Ti$_{3}$VC$_{2}$P$_{2}$(11-20) surface (space group P3m1, no. 156), 7.8 Å slab by WC => electron work function 4.08 eV
Sb4O5Cl2 (space group P21/c), Te substituting for Cl, 1 in 8 by PBEsol => total magnetic moment per cell 0.999 μ_B, largest single-site spin moment (m$_{max}$) 0.369 μ_B
SrGa$_{6}$ (space group P4/mmm, no. 123), silicon on the gallium site (Si$_{\mathrm{Ga}}$) (3-fold site), 1 in every 24 substituted by HSE06 => substitution energy E$_{sub}$ 0.66 eV
SrCuGa$_{2}$Al(100) surface (space group I-4m2, no. 119), 6.3 Å slab by r2SCAN => mean NN distance 2.645 Å, vertical distance between the film's topmost and bottommost nuclei 4.703 Å, shortest interatomic contact 2.439 Å
Ta$_{2}$Ru$_{3}$Al (space group P4/mmm, no. 123) by PBEsol => mean atomic volume 14.7 Å3/atom
Ca$_{2}$Ir$_{3}$Si (space group R-3m, no. 166) by vdW-DF => average DOS within approximately ±0.4 eV of the Fermi level 0.628 states/eV per atom
Zr2Ni7 (space group C2/m), (001) surface, 11.9 Å film by r2SCAN => computed bandgap 0.00 eV
Mo2S2SeTe, P substituting for Se in a sheet, 1 in 6 by PBEsol => total magnetic moment per cell 1 μ_B, largest single-site spin moment (m$_{max}$) 0.208 μ_B
La$_{4}$GeSb (space group P2$_{1}$/m, no. 11) by PBEsol (remark: doubtful: it relaxed to a cell whose proportions differ from the given one's by over 8%) => average DOS within approximately ±0.4 eV of the Fermi level 1.178 states/eV per atom
AgCd$_{2}$GaO$_{4}$ (space group Aem2, no. 39) by r2SCAN => formation energy -1.24 eV/atom
La2Co3RuGe4 (space group P-4m2), neutral Ge vacancy (next to 2 Co and 2 Ru), 30-atom cell, from the pure elements by PBEsol => ΔE$_{f}$ 2.98 eV
Y$_{3}$Pt$_{2}$Ni, (110) slab, parent-cubic {110} orientation, with a thickness of about 12 Å by HSE06 => average DOS within approximately ±0.2 eV of the Fermi level 0.480 states/eV per atom